{"compound": "HF on Si(100)-(2×1) bearing a NH₂–H pair on every dimer in the same-side (non-alternating) arrangement along the row", "system": "coverage 0.85 per nm², intact", "method": "rev-vdW-DF2//r²SCAN+rVV10", "remark": "not checked against measurements", "adsorption energy (negative if bound) [eV]": -0.76}
{"compound": "atomic Cl adsorbed on InP(100)-(2×2), ending in P dimers with one H each", "system": "coverage 0.72 per nm²", "method": "r²SCAN+rVV10", "remark": "not checked against measurements; a self-trapped state could be lower; the gap nearly closes, so it's sensitive to the cell and method", "adsorption energy (negative if bound) [eV]": -2.41, "adsorption energy (against half a free Cl2 molecule) [eV]": -1.10}
{"compound": "CoCp(CO)2 adsorbed on fluorinated α-Al2O3(0001), with 15.3 bridging F per nm²", "system": "coverage 0.73 per nm², intact", "method": "RPBE-D3//r²SCAN+rVV10", "remark": "not checked against measurements", "adsorption energy (negative if bound) [eV]": -0.46}
{"compound": "SiMe3(OMe) adsorbed on amorphous SiO2 with 4.1 F per nm²", "system": "coverage 0.69 per nm², intact", "method": "RPBE-D3//r²SCAN+rVV10", "remark": "not checked against measurements; one small patch, and a learned potential made the glass; the surface is metastable, as it has a lower form", "adsorption energy (negative if bound) [eV]": -0.58}
{"compound": "CH₃N(CH₃)CH₂C(CH₃)O/NiSi(111) with mixed Ni/Si termination", "method": "rev-vdW-DF2", "remark": "this method missed its lab check", "adsorption energy (negative if bound) [eV]": -2.74, "formation energy (against CH4(g), H2O(g), NH3(g) and H2(g)) [eV]": 2.68}
{"compound": "SiH₄ on NH₂/NH-covered amorphous Si₃N₄ (4.3 and 4.3 per nm², respectively)", "system": "coverage 0.86 per nm², intact", "method": "RPBE-D3//r²SCAN+rVV10", "remark": "not checked against measurements; one small patch, and a learned potential made the glass; the surface is metastable, as it has a lower form", "adsorption energy (negative if bound) [eV]": -0.39}
{"compound": "Sn(NMe2)4 adsorbed on hydroxylated hexagonal La2O3(0001), with 10.0 OH per nm²", "system": "coverage 0.83 per nm², intact", "method": "HSE06-D3//r²SCAN+rVV10", "remark": "not checked against measurements; one of several forms of this termination; the surface is metastable, as it has a lower form; a bond of the surface opens", "adsorption energy (negative if bound) [eV]": -1.79}
{"compound": "Al(CH₃)₃ adsorbed on the mixed aluminum/nickel-terminated (110) face of NiAl already covered with 7.5 chlorine atoms per square nanometer", "system": "0.94 nm² cell", "method": "optB88-vdW//rev-vdW-DF2", "remark": "the same calculation in rev-vdW-DF2 missed its lab check on clean surfaces", "adsorption energy (negative if bound) [eV]": -0.71}
{"compound": "SiMe3(NHSiMe3) adsorbed on hydroxylated rutile SnO2(110), with 4.7 terminal OH and 4.7 bridging OH per nm²", "system": "coverage 0.78 per nm², intact", "method": "rev-vdW-DF2//r²SCAN+rVV10", "remark": "not checked against measurements; depends on the slab's thickness", "adsorption energy (negative if bound) [eV]": -0.71}
{"compound": "Ru(EtCp)2 adsorbed on fluorinated monoclinic ZrO2(-111), with 18.0 F per nm²", "system": "coverage 0.75 per nm², intact", "method": "RPBE-D3//r²SCAN+rVV10", "remark": "not checked against measurements; the surface is metastable, as it has a lower form", "adsorption energy (negative if bound) [eV]": -0.61}
{"compound": "AlFI₂/RhAl(110) with mixed Al/Rh termination", "method": "rev-vdW-DF2", "remark": "this method missed its lab check; a bond is so stretched that an adsorbate may be little more than its pieces; some starts fell apart, so it may be short-lived", "adsorption energy (negative if bound) [eV]": -3.14, "formation energy (against Al(s), HF(g), HI(g) and H2(g)) [eV]": -6.18}
{"compound": "EtOH adsorbed on hydroxylated monoclinic HfO2(-111), with 2.3 terminal OH, 2.3 bridging OH and 2.3 H2O per nm²", "system": "coverage 0.76 per nm², intact", "method": "RPA+rSE@PBEsol//r²SCAN+rVV10", "remark": "not checked against measurements", "adsorption energy (negative if bound) [eV]": -1.22}
{"compound": "adsorbed POF₃ on Mo(110)", "method": "optB88-vdW//rev-vdW-DF2", "remark": "the same calculation in rev-vdW-DF2 missed its lab check", "adsorption energy (negative if bound) [eV]": -1.79, "formation energy (against H2O(g), PH3(g), HF(g) and H2(g)) [eV]": -3.70}
{"compound": "atomic F adsorbed on Si-terminated tetragonal MoSi2(112) precovered with 9.7 F per nm²", "system": "1.24 nm² cell", "method": "r²SCAN+rVV10//rev-vdW-DF2", "remark": "the same calculation in rev-vdW-DF2 missed its lab check on clean surfaces; the surface itself rearranges; may include a further rebuilding of the surface", "adsorption energy (negative if bound) [eV]": -4.57, "change in adsorption energy from the clean surface (positive if weaker) [eV]": 0.97}
{"compound": "HBr adsorbate on Mo₅Si₃(110), Si-terminated", "method": "rev-vdW-DF2", "remark": "this method missed its lab check", "adsorption energy (negative if bound) [eV]": -0.31}
{"compound": "AlCl₃ on W(110) precovered with 0.5 ML O in threefold hollow sites, (2×1) cell", "system": "coverage 0.88 per nm², intact", "method": "RPA@PBEsol//r²SCAN+rVV10", "remark": "not checked against measurements; counts from the monomer, though the vapour can be largely dimers; at best metastable, as a reacted form is lower in r2SCAN+rVV10", "adsorption energy (negative if bound) [eV]": -1.71}
{"compound": "NF₃ adsorbed on monolayer MoS₂ (freestanding)", "system": "coverage 0.72 per nm², intact", "method": "r²SCAN+rVV10", "remark": "not checked against measurements", "adsorption energy (negative if bound) [eV]": -0.17}
{"compound": "AlMe3 adsorbed on AlN(10-10), with one F on each top Al and one H on each top N", "system": "coverage 1.08 per nm², intact", "method": "HSE06-D3//r²SCAN+rVV10", "remark": "not checked against measurements; counts from the monomer, though the vapour can be largely dimers", "adsorption energy (negative if bound) [eV]": -0.99}
{"compound": "SiHCl₃ adsorbate on a fluorinated wurtzite-type ZnO(101̄0) slab, 11.9 F atoms/nm²", "system": "coverage 0.75 per nm², intact", "method": "ωB97M-V//r²SCAN+rVV10", "remark": "not checked against measurements; the surface is metastable, as it has a lower form; at best metastable, as a reacted form is lower in r2SCAN+rVV10", "adsorption energy (negative if bound) [eV]": -0.54}
{"compound": "TaBr₅ on clean Cu(111)", "system": "coverage 1.14 per nm², intact", "method": "vdW-DF2", "remark": "the same calculation in r2SCAN+rVV10 missed its lab check", "adsorption energy (negative if bound) [eV]": -0.64}
{"compound": "cyclo[C(CH2CH3)CH2CH2CH2CH] adsorbed on Ru(0001)", "method": "optB88-vdW//rev-vdW-DF2", "remark": "the same calculation in rev-vdW-DF2 missed its lab check", "adsorption energy (negative if bound) [eV]": -1.48, "formation energy (against CH4(g) and H2(g)) [eV]": 4.39}
{"compound": "CpH adsorbed on Si-terminated TiSi(210) (axes b < c < a)", "method": "r²SCAN+rVV10//rev-vdW-DF2", "remark": "the same calculation in rev-vdW-DF2 missed its lab check", "adsorption energy (negative if bound) [eV]": -0.99, "formation energy (against CH4(g) and H2(g)) [eV]": 5.77}
{"compound": "CH3COOH* on bare GaAs(110)", "system": "coverage 0.74 per nm², intact", "method": "HSE06-D3//r²SCAN+rVV10", "remark": "the same calculation in r2SCAN+rVV10 missed its lab check", "adsorption energy (negative if bound) [eV]": -1.08}
{"compound": "adsorbed SiH₂Cl₂ on the Si-terminated (011) facet of PtSi (axes chosen so that b < a < c)", "method": "optB88-vdW//rev-vdW-DF2", "remark": "the same calculation in rev-vdW-DF2 missed its lab check", "adsorption energy (negative if bound) [eV]": -0.46, "formation energy (against HCl(g), SiH4(g) and H2(g)) [eV]": -2.10}
{"compound": "ZnEt2 adsorbed on fluorinated bixbyite Y2O3(111), with 3.1 bridging F per nm²", "system": "coverage 0.52 per nm², intact", "method": "r²SCAN+rVV10", "remark": "not checked against measurements", "adsorption energy (negative if bound) [eV]": -1.38}
{"compound": "AlCpI2 adsorbed on Al-terminated θ-CuAl2(001)", "method": "rev-vdW-DF2", "remark": "this method missed its lab check; an adsorbate has partly split", "adsorption energy (negative if bound) [eV]": -2.13, "formation energy (against Al(s), CH4(g), HI(g) and H2(g)) [eV]": 1.75}
{"compound": "SiCl₄ adsorbed on monolayer WS₂ (freestanding)", "system": "coverage 0.72 per nm², intact", "method": "r²SCAN+rVV10", "remark": "not checked against measurements", "adsorption energy (negative if bound) [eV]": -0.38}
{"compound": "SiH2(NMe2)2 adsorbed on bare anatase TiO2(101)", "system": "coverage 0.86 per nm², intact", "method": "ωB97M-V//r²SCAN+rVV10", "remark": "not checked against measurements; partly dissociated, with a bond stretched by over 18%", "adsorption energy (negative if bound) [eV]": -1.66}
{"compound": "Zn(C₂H₅)₂* on Zn-precovered Ir(111), 15.5 Zn nm⁻²", "system": "1.03 nm² cell", "method": "r²SCAN+rVV10//rev-vdW-DF2", "remark": "the same calculation in rev-vdW-DF2 missed its lab check on clean surfaces", "adsorption energy (negative if bound) [eV]": -0.72}
{"compound": "RuCp2 adsorbed on fluorinated bixbyite In2O3(111), with 3.4 bridging F per nm²", "system": "coverage 0.56 per nm², intact", "method": "ωB97M-V//r²SCAN+rVV10", "remark": "not checked against measurements", "adsorption energy (negative if bound) [eV]": -1.25}
{"compound": "SiCl₃OH on CsCl-structured RuSi(110), mixed Ru/Si termination", "method": "optB88-vdW//rev-vdW-DF2", "remark": "the same calculation in rev-vdW-DF2 missed its lab check", "adsorption energy (negative if bound) [eV]": -0.60, "formation energy (against H2O(g), SiH4(g), HCl(g) and H2(g)) [eV]": -4.00}
{"compound": "atomic N adsorbed on diamond(100)-(2×1), with one H on each dimer atom", "system": "coverage 0.99 per nm²", "method": "ωB97M-V//r²SCAN+rVV10", "remark": "not checked against measurements; at best metastable, as a reacted form is lower in r2SCAN+rVV10", "adsorption energy (negative if bound) [eV]": -0.09, "adsorption energy (against half a free N2 molecule) [eV]": 4.92}